Simulation summary

Task: estimate the PBE result for In2NP (space group P3m1).
Answer: density 5.431 g/cm³, mean distance to the nearest neighbour 2.296 Å, lattice constant a 3.878 Å, lattice constant c 6.447 Å and mean distance from the In site to its first shell of neighbours 2.285 Å

Task: estimate the PBEsol result for Zr8C3N5 (space group C2/m) (C2/m ordered phase, 54% dissimilar pairs).
Answer: density 7.138 g/cm³, mean distance to the nearest neighbour 2.290 Å, lattice constant a 10.79 Å, lattice constant b 3.253 Å, lattice constant c 11.26 Å and β of the conventional cell 100.2 °

Q: What does PBEsol give for Sr2SnRuO6 (space group I4/m)?
A: The density is 6.466 g/cm³, the mean distance to the nearest neighbour is 2.106 Å and the lattice constant a is 5.580 Å.

Task: estimate the PBEsol result for cubic CaVO3 (space group Pm-3m).
Answer: density 4.361 g/cm³, mean distance to the nearest neighbour 2.033 Å, lattice constant a 3.755 Å and mean distance from the Ca site to its 4 nearest neighbours 2.655 Å
When CaVO3 (Pm-3m) is measured, a = 3.76 Å (cubic perovskite). When CaVO3 (perovskite type, Pnma) is measured, the density is 4.291 g/cm³ (X-ray cell volume).